DFT results

trigonal N5RuTa3V (P3m1) by HSE06 => computed electronic band gap 0.00 eV
monoclinic CaNi3Si6Sr2 (C2/m) by LDA => computed electronic band gap 0.00 eV
rhombohedral Al2MgSr (R3m) by HSEsol => computed electronic band gap 0.00 eV
Cs2AgInCl6 double perovskite (Fm-3m) by WC => computed electronic band gap 0.91 eV